Computed values

Task: estimate the PW91 result for rutile-type O2Si (0 0 1) (t_film = 4.0 Å) (remark: doubtful: it includes the strain energy of another functional's geometry).
Answer: surface energy σ 2.8 J m⁻²
Experimentally, O2Si (amorphous, fused silica) has a mean surface energy of 0.3 J/m² (approximate, solid-vapour).

Task: estimate the HSE06@PBE result for a 2D sheet of ordered Cd0.5Zn0.5Cl2 in C2/m, monoclinic (2-layer-thick film).
Answer: theoretical band gap Eg 5.2 eV

Task: estimate the PET-OMat-S (machine-learned potential) result for AlGaInP3 (11-20) in P3m1, trigonal (t_film = 8.0 Å).
Answer: surface energy σ 0.7 J m⁻²

Q: What does PBE give for ordered CrAs0.5Sb0.5 (11-20) in P-6m2, hexagonal (t_film = 5.7 Å)?
A: The mean NN distance is 2.551 Å, the film thickness (nucleus to nucleus) is 4.187 Å and the separation of the closest pair of atoms is 2.510 Å.

Q: What does r²SCAN give for Al2NiPt (1 0 0) in I4/mmm, tetragonal (t_film = 10.4 Å)?
A: The electronic density of states near the Fermi level (within about 0.2 eV) is 0.386 states/eV per atom.

Q: What does PBEsol give for the (110) surface of zinc-blende GaBi in F-43m (6.7 Å film)?
A: The surface energy σ is 0.4 J m⁻².

Task: estimate the PET-OMat-S (machine-learned potential) result for Cd2Li2Pd3Pt9 in Fmm2, orthorhombic.
Answer: V/N 16 Å³ per atom

Task: estimate the LDA result for a (110) thin film of FeSbTi (roughly 8 Å in thickness, outermost Ti sites occupied by Sc).
Answer: theoretical band gap Eg 0.0 eV

Q: What does vdW-DF-cx give for Hf2S8SnTi in Cm, monoclinic (remark: doubtful: it includes the strain energy of another functional's geometry)?
A: The formation energy is -1.4 eV/atom.

Q: What does rev-vdW-DF2 give for a neutral Se-on-S antisite in Al2SeS in P-6m2 (32-atom cell)?
A: The average outward relaxation of the first-neighbor shell around the defect is 0.044 Å and the maximum host-atom displacement is 0.045 Å.

Q: What does HSE06 give for a H_i^× center in rutile O2Ti in P42/mnm, tetragonal (supercell size: 24 atoms) (remark: doubtful)?
A: The total spin magnetic moment of the cell is 0.500 μB and the maximum atom-resolved spin moment is 0.101 μB.

Task: estimate the r²SCAN+rVV10 result for a Bi_W center (next to 6 Se) in ordered WSe1.5Te0.5 in P3m1, trigonal (1/8 substitution).
Answer: theoretical largest energy gap near the Fermi level 0.392 eV and theoretical occupied-unoccupied gap 0.000 eV